DFT results

| Formula | Space group | Case | Method | Remark | Result |
|---|---|---|---|---|---|
| BeP2 | C2/c, monoclinic | - | HSE06 hybrid DFT | - | theoretical lowest direct bandgap 1.65 eV |
| Mg2Co5SiB2 | P4/mbm | - | r2SCAN meta-GGA | −1.12 eV on another face | r²SCAN adsorption energy of H2O -0.87 eV |
| Hf6C5(10-1) surface | C2/m, monoclinic | - | r2SCAN meta-GGA | - | work function 3.48 eV |
| LiAgIn2Se4 | P2/m, monoclinic | - | r2SCAN+rVV10 | - | magnetic moment 0.00 μ_B/atom |
| LaTiTaO6 | P312, trigonal | H interstitial defect (H_i) | the study of a defect in HSE06 (with r2SCAN's lattice and size correction) | - | EC − ED of interstitial hydrogen (HSE06) 1.08 eV; acceptor transition level of the defect above the valence band maximum (HSE06) 4.92 eV; HSE06 ionization energy of the deepest defect level, measured from the nearer band edge 1.08 eV; formation energy of interstitial H⁺ at the valence band maximum (HSE06, relative to H2 gas) -2.80 eV |
| NbBi | I-4 | - | r2SCAN meta-GGA | - | enthalpy of formation 0.04 eV per atom |
| Tb2Sc2SnSiO | C2/m, monoclinic | - | r2SCAN meta-GGA | - | enthalpy of formation -1.55 eV per atom |
| LiCuCdSiSe4 | I-4, tetragonal | - | r2SCAN+rVV10 | - | modulus of rigidity (G) 19 GPa; tensile modulus 52 GPa |
| Sc5SbTe5 | C2/m | - | r2SCAN+rVV10 | - | volume 27.0 Å3/atom |
| Al3CrO6 | P2_1/m, monoclinic | - | r2SCAN+U | - | magnetic moment 0.00 μ_B/atom |
| Ga2SiS2 | R3m, rhombohedral | - | the study of doping limits (r2SCAN+rVV10, against HSE06's band edges) | - | n-type doping limit below the conduction band minimum -0.15 eV; Fermi-level limit for hole doping, measured upward from the top of the valence band -0.60 eV |
| WGe(100) surface | P2_13, cubic | - | r2SCAN meta-GGA | - | work function 4.41 eV |